Computed values

r2SCAN run on amorphous oxide with a metal composition of In:Ga:Zn = 5:1:6, In atom (neighbours O at 2.08, 2.11, 2.24, 2.26, 2.27 and 2.29 Å; nearest metal In at 3.07 Å; 2.6 Å from the defect) at interstitial H (charge +1; as a hydroxyl; nearest metals In at 2.4 Å, Zn at 2.5 Å, In at 2.6 Å, In at 2.7 Å and In at 3.0 Å) (remark: such values missed their lab check, which had only other elements; a learned potential made the glass) finished: ¹¹⁵In quadrupolar coupling constant C_Q = -241 MHz, electric field gradient asymmetry parameter = 0.26
optB88-vdW//rev-vdW-DF2 run on dissociation of adsorbed SiH3CH3 into SiH2CH3* and H* on the Co/Si-terminated (100) surface of CoSi at a Cp precoverage of 1.9 nm⁻², lateral cell area: 1.56 nm² (remark: the same calculation in rev-vdW-DF2 missed its lab check on clean surfaces' barriers; the clean surface's cell may differ in width) finished: change in transition-state energy from the clean surface, with both energies relative to the gas = -0.08 eV
r2SCAN run on cubic CaF2 (space group Fm-3m, #225), H interstitial, M_tot = 0 μ_B at q = +1, M_tot = 1 μ_B at q = 0 (remark: one charge is never the lowest (negative U); such values missed their lab check) finished: relaxation energy in charge state +1, from the equilibrium geometry of charge state 0 = 5.41 eV
HISS + transition-state theory with r2SCAN prefactors run on a-In-Ga-Zn-O (In:Ga:Zn = 1:2:1) containing an H_i defect, 171-atom supercell, sample 8 (remark: a learned potential made the glass; the activation energy is too high, to judge by measurements) finished: effective activation energy of defect diffusion, charge state +1, 100 to 400 °C = 1.52 eV, Arrhenius pre-exponential of the diffusivity as log10(D_0 in cm²/s), q = +1, T = 100–400 °C = -1.1
r2SCAN run on Ga2O3 (space group C2/m), β-gallia-type structure, axes b < c < a, β = 104°, in uniaxial strain normal to (010), lateral lattice held (remark: past the first instability in r2SCAN) finished: true stress in tension at 9% strain = 24.1 GPa, true stress in tension at 12% strain = 29.0 GPa, true stress in tension at 15% strain = 32.2 GPa, true stress in tension at 18% strain = 34.0 GPa, true stress in tension at 21% strain = 34.3 GPa, true stress in tension at 24% strain = 33.7 GPa
DD-r2SCAN run on diamond cubic Si, Pt interstitial, M_tot = 1 μ_B at q = +1, M_tot = 0 μ_B at q = 0 (remark: from an extrapolated curve; such barriers missed their lab check, and real ones can be far lower) finished: classical hole trapping barrier from configuration-coordinate potential energy curves, defect charge 0 before capture = 0.01 eV, ΔE_b for h⁺ capture (Marcus), initial charge state 0 = 0.01 eV
HSE06 run on zinc-blende CSi, pair made of substitutional N on the C site and a C-on-Si antisite defect, lowest-energy structure taken separately for each charge (remark: not checked against measurements) finished: P_min (q = 0), lowest principal value of the elastic dipole tensor P_ij (P > 0 for expansion) = -20.6 eV, P_2 (q = 0), elastic dipole tensor eigenvalue with P_1 ≤ P_2 ≤ P_3 (positive for expansion) = -20.6 eV, largest principal value of the elastic dipole tensor in charge state 0 (positive for lattice expansion) = 7.3 eV
ωB97M-V/SMD//B3LYP-D4 with 12 explicit outer waters run on acid dissociation [Ca(C3H2O4)(H2O)7] ⇌ [Ca(C3H2O4)(OH)(H2O)5]⁻ + H2O + H⁺ in aqueous solution, ligand, in any protonation state: malonate (remark: this method missed its lab check; the method's mean absolute error on like measurements is 1.6 log units) finished: pKa value at 25 °C = 13.0, standard Gibbs free energy of reaction at 25 °C = 74.0 kJ mol⁻¹
HSE06 ΔSCF on r2SCAN+rVV10 geometries run on hydroxylated monoclinic ZrO2(-111), with 4.5 bridging OH per nm², surface Zr atom (bonded to 6 O, and to F of the adsorbate; 1.5 Å below the adsorbate-free surface's top heavy atom; one of 2 alike) beside intact adsorbed SiF4, coverage 0.75 per nm² (remark: its lab check passed, but had no case like this; a bond of the surface opens; less sure for a transition metal in a compound) finished: Zr 3d5/2 binding energy shift relative to the substrate peak = 0.21 eV
HSE06 run on wurtzite AlN (space group P63mc, #186), Al-on-N antisite defect, M_tot = 1 μ_B at q = -1, M_tot = 0 μ_B at q = -2 (remark: such values missed their lab check) finished: relaxation energy in charge state -1, from the equilibrium geometry of charge state -2 = 0.67 eV, Huang-Rhys parameter for charge state -1, from the relaxed geometry of charge state -2 = 13, effective vibrational quantum ħΩ at charge -1 along the generalized coordinate Q between charge states -1 and -2 = 43 meV, relaxation energy in charge state -2, from the equilibrium geometry of charge state -1 = 0.66 eV, Huang-Rhys parameter for charge state -2, from the relaxed geometry of charge state -1 = 12, effective vibrational quantum ħΩ at charge -2 along the generalized coordinate Q between charge states -1 and -2 = 43 meV
HSE06 run on hexagonal GaN, pair made of substitutional P on the N site and substitutional Li on the Ga site, charge +1, spin 1/2, about C1 symmetry, nucleus: N with 1 P at 1.75 Å, 2 Ga at 1.99 to 2.00 Å and 1 Li at 2.00 Å, 1.75 Å from the atom with the most spin (remark: this charge is never the stable one) finished: isotropic hyperfine parameter A_iso of ¹⁴N = 2.12 MHz, ¹⁴N dipolar HFCC A_dip (A∥ = A_iso + 2A_dip) = 3.62 MHz, C_Q(¹⁴N) = 3.04 MHz, asymmetry parameter η = 0.26, spin density integrated over the atom's Voronoi cell = 0.063 electrons, site-projected net spin of s character (PAW sphere) = 0.001 electrons
ωB97X-D3(BJ) run on transition state for the gas-phase ligand-exchange reaction ReF6 + BH3 → ReHF5 + BH2F, spin doublet, elementary step 1 of 2 finished: r(B–F) for the bond made in the reaction = 1.84 angstrom, Mayer bond order of the B–F bond formed in the reaction = 0.29
r2SCAN-D4/SMD//B3LYP-D4 run on aqueous cleavage of the Si-O bond of Si(OH)3-OAs(OH)2 (a cluster model of arsenic-doped oxide) by OH⁻ with N(CH3)4⁺, reactants plus 3 explicit H2O, preformed etchant complex conc. 1 M, associative mechanism, alt. to lowest path found (remark: this method missed its lab check) finished: overall free-energy barrier ΔG‡ (25 °C, largest climb from the reactants or any earlier minimum) = 59.2 kJ mol⁻¹
HISS run on V_O + NH complex near the a-La2O3/a-SiO2 interface, at a depth of 1.8 Å in amorphous La2O3 from interface 1 (remark: one site in one model; the passivant doesn't stay bonded at the defect; includes a wider rearrangement of the stack; an unsure charge correction; the same calculation in HSE06 missed its lab check) finished: thermodynamic transition level ε(+6/+4) relative to the valence band maximum of amorphous La2O3 = 2.29 eV, thermodynamic transition level ε(+4/0) relative to the valence band maximum of amorphous La2O3 = 2.79 eV
DD-PBE0 on HSE06 geometries run on HfZrO4 (space group Pc), La on Zr's site next to Ta on Hf's site, polar orthorhombic phase, Hf and Zr in alternate (001) planes, charge +1, spin 1/2, about C1 symmetry, nucleus: Ta with 7 O at 1.93 to 2.24 Å, part of the defect, 5.12 Å from the atom with the most spin (remark: a lower, rearranged state exists) finished: spin density integrated over the atom's Voronoi cell = 0.000 electrons
r2SCAN+rVV10 on rescaled r2SCAN geometries run on hexagonal B2Zr (space group P6/mmm, #191), O_i migration (remark: not checked against measurements) finished: energy barrier to diffusion parallel to the (001) plane uncorrected for zero-point vibrations = 1.05 eV, energy barrier to diffusion parallel to the (001) plane with zero-point vibrational energy from r2SCAN = 1.02 eV